Within r2SCAN meta-GGA, MgSnBr6 (R-3) (+3% biaxial strain in the (0001) plane, other dimensions held) is found to have a static permittivity of 13.